According to r²SCAN+rVV10, the reaction O-H* + Ru(EtCp)2 → O-Ru(EtCp)* + EtCpH (Ru(EtCp)2 = bis(ethylcyclopentadienyl)ruthenium) at a full inhibitor layer of bis(dimethylamino)dimethylsilane (bound by SiMe2(NMe2)2 + H* → SiC4H12N* + C2H7N; 1.8 per nm²), less one molecule per cell, on amorphous Al2O3 with 7.2 OH per nm² (1.11 nm² cell) (remark: not checked against measurements; one patch of a glass that a learned potential made; the slab has a lower form) has a ΔE_r for forming the adsorbed products from the non-interacting reactants of 0.43 eV and a ΔE_r for non-interacting reactants going to non-interacting products of 1.48 eV. At the optB88-vdW//rev-vdW-DF2 level, MoCl4_ads + BH2_ads → MoCl3_ads + BH2Cl_ads over Mo(110) (remark: this method puts whole depositions too far uphill) shows a Δ_rE for separately adsorbed species of 1.15 eV. According to rev-vdW-DF2//r²SCAN+rVV10, the reaction O-H* + O-HfI3* → (O)2HfI2* + HI (later ligand exchange; following O-H* + HfI4 → O-HfI3* + HI; the grafted Hf is bonded to two O and one OH of the surface) on monoclinic HfO2(-111) ALD starting surface with 2.3 terminal hydroxyls and 2.3 bridging hydroxyls (OH) per nm² (1.31 nm² supercell) (remark: not checked against measurements) has a reaction energy including product desorption of 1.66 eV, a reaction energy to infinitely separated products (best site among those sampled) of 1.54 eV, an energy of reaction to the adsorbed products (desorption not included) of 0.94 eV and a desorption energy of the gaseous product of 0.72 eV. At the optB88-vdW//r²SCAN+rVV10 level, the reaction [C2H5O]* + MoO2Cl2 → Cl* + [C2H5O]MoO2Cl at a full inhibitor layer of ethanol (bound by EtOH + OH* → C2H5O* + H2O; 4.1 per nm²) on amorphous TiO2 with 4.1×10¹⁴ OH/cm² (surface cell area 1.46 nm²) (remark: not checked against measurements; in the adsorbed product the ligand only bridges to the surface; one patch of a glass that a learned potential made) shows a ΔE_r for forming the adsorbed products from the non-interacting reactants of -0.99 eV. At the optB88-vdW//rev-vdW-DF2 level, the reaction cyclo[CH2CH2CH2CH2CH]* → cyclo[CH2CH2CH2CHCH]* + H* on Ru(10-15) (remark: not checked against measurements) shows a Δ_rE for separately adsorbed species of -0.52 eV. At the rev-vdW-DF2 level, the reaction C2* → 2 C* on Al/Sc-terminated Al3Sc(111) precovered with 13.8 Al per nm² (1.16 nm² cell) (remark: not checked against measurements) shows a Δ_rE for separately adsorbed species of -0.96 eV. At the optB88-vdW//rev-vdW-DF2 level, CH2CHCCH(ads) → CHCHCCH(ads) + H(ads) on Al-terminated θ-phase CuAl2(001) (remark: not checked against measurements) shows a Δ_rE for separately adsorbed species of 0.41 eV. At the optB88-vdW//rev-vdW-DF2 level, the reaction Al(CH3)2* + NiCl2* → Al(CH3)2Cl* + NiCl* on Al/Ni-terminated NiAl(110) (remark: this method puts whole depositions too far uphill) shows a Δ_rE for separately adsorbed species of -0.12 eV.